First-principles data

DFT (r2SCAN) gives substitutional Cl on W sites at the (112)[1-10] symmetric tilt grain boundary of C11b-WSi2 (areal solute density 1/0.82 nm⁻²) (remark: not checked against measurements; the solute relaxes over 1 Å off that site) an energy of the solute at its most stable segregation site minus that on a substitutional site in bulk WSi2 of -1.92 eV.